Computed values

With LAK on r2SCAN geometries, we obtain for an H atom (neighbours Ga at 1.56 Å (which has 3 O); nearest O at 2.41 and 2.62 Å) at an O vacancy holding one H (charge 0; as H on metal; the missing O was bonded to 3 Ga; nearest metals Ga at 1.8 Å, Ga at 2.3 Å, Ga at 2.8 Å, Ga at 3.1 Å and Ga at 3.6 Å) in Ga₂O₃ in the amorphous state (remark: not checked against measurements; a learned potential made the glass; this form is never the stable one in HSE06) an A_iso(¹H) of 4.2 MHz, a ¹H A-tensor principal value (smallest by absolute value) of 3.2 MHz, a ¹H hyperfine coupling tensor principal component (intermediate in magnitude) of 3.4 MHz and a largest-magnitude principal value of the ¹H hyperfine tensor of 6.0 MHz. Calculations on a Ti–Y defect pair (Ti_Al–Y_Al) in AlN (charge 0, spin 1/2, about Cs symmetry, nucleus: Al with 4 N at 1.87 to 1.91 Å, 2.95 Å from the atom with the most spin, mean of 2 alike) with DD-PBE0 on HSE06 geometries yield an e²qQ/h of ²⁷Al of -2.73 MHz and an integrated spin magnetization in the atom's Voronoi volume of 0.003 electrons. With HSE06 ΔSCF on r2SCAN+rVV10 geometries, we obtain for a surface Zr atom (bonded to 6 O, and to O of the adsorbate; 1.4 Å below the adsorbate-free surface's top heavy atom; one of 2 alike) beside intact adsorbed O3 on pristine monoclinic ZrO₂(-111) (adsorbate coverage of 0.75 per nm²) (remark: its lab check passed, but had no case like this; its calibration, in a metal, may not carry over; less sure for a transition metal in a compound) a Zr 3d5/2 binding energy (referenced to the vacuum level of the adsorbate-free surface, calibrated to one measured line) of 186.74 eV. Calculations on a layer of atomic O on the Al-terminated RuAl(100) surface (5.6 O atoms/nm²) with BEEF-vdW on rescaled rev-vdW-DF2 geometries (remark: the same calculation in rev-vdW-DF2 missed its lab check on pure metals) yield a mean adsorption energy per O atom, O taken from gaseous H₂O minus H₂, negative if exothermic of -1.11 eV. Calculations on As on N's site next to interstitial Li in wurtzite GaN (P63mc) (charge +1, atom: Li with 3 N at 1.98 to 2.00 Å, 6 Ga at 2.35 to 2.45 Å and 1 As at 2.56 Å, part of the defect) with DFT-r2SCAN yield a ground-state q_Bader(Li) of 0.81 e. With DFT-r2SCAN, we obtain for an O atom (bonded to 4 Zn; 3.11 Å from the defect) at an O vacancy holding one H (charge -1; as H on metal; the missing O was bonded to 1 Ga and 3 Zn; nearest metals Zn at 1.8 Å, Zn at 1.9 Å, Ga at 2.3 Å, Zn at 2.4 Å and Zn at 3.3 Å) in a-Ga-Zn-O (cation ratio Ga:Zn = 1:2) (remark: such values missed their lab check; a learned potential made the glass; metals trap two of the electrons, and in HSE06 such forms are almost never as stable as charge +1; includes a lasting rearrangement of the glass) a ¹⁷O quadrupole coupling C_Q (eQV_zz/h) of 2.87 MHz and an electric-field-gradient (EFG) asymmetry η of 0.41. Calculations on interstitial hydrogen near the HfO₂/Ge(001) heterointerface (5.3 Å into the Ge from interface 2, lower (001) face of Ge against HfO₂, bonded to 2 Ge at charge +1 and to 1 Ge at charge -1) with HISS (remark: one site in one model; its depth differs with its charge; the same calculation in HSE06 missed its lab check) yield a (+1/-1) charge transition level above the Ge VBM of 0.68 eV. Calculations on an O atom (bonded to 3 Ga at 1.83 to 2.03 Å) in amorphous Ga-Zn oxide (Ga:Zn = 2:1) (defect-free, quenched sample 4) with LAK on r2SCAN geometries (remark: such values missed their lab check; a learned potential made the glass; the sign means little, as η is near 1) yield a ¹⁷O quadrupole coupling C_Q (eQV_zz/h) of 4.86 MHz.